When tetragonal Cl4CsSc (P4_2/nmc, #137) ((001) in-plane biaxial strain of -1%) is calculated with rev-vdW-DF2 (remark: doubtful), the CBM effective mass is 2.64 mₑ.
We ran optB88-vdW on monoclinic Ge3O8Sn (P2, #3) and found that its CBM effective mass is 0.17 mₑ.
We ran PBE on SnSi3O8 (C2) and found that its CBM effective mass is 0.80 mₑ.
We ran LDA on trigonal GeSi2 (P3m1, #156) and found that its CBM effective mass is 0.26 mₑ.
We ran PBEsol on trigonal Ba2CaO9Sn3 (P-3m1, #164) (at the lattice parameters of Ba2CaTi3O9) and found that its CBM effective mass is 0.26 mₑ.
When orthorhombic O4SbTa (Cmmm, #65) is calculated with PBEsol, the CBM effective mass is 0.45 mₑ.
We ran LDA on rock-salt CsF and found that its CBM effective mass is 0.39 mₑ.
We ran SCC-DFTB (tight binding) on Si clathrate VIII (P = 2 GPa) and found that its CBM effective mass is 0.69 mₑ. Experimentally, Si (phase not stated) at ambient pressure has an electron mass of 0.19 m_e (light electrons (smaller of two masses)).
When tetragonal Ge4Si3Sn (P-4m2, #115) (-0.8% uniaxial strain parallel to [001]) is calculated with r2SCAN, the CBM effective mass is 0.29 mₑ.
When orthorhombic CdO3Sn (uniaxial ε_[010] = +2.25%, ε_⊥ = 0) is calculated with PBE, the CBM effective mass is 0.13 mₑ.
We ran r2SCAN on tetragonal Al3As6Ga4Sb (I-4m2, #119) and found that its CBM effective mass is 0.10 mₑ.
We ran LDA on 2H-I2Pb ((0001) in-plane biaxial strain of -3.6%) and found that its CBM effective mass is 0.27 mₑ.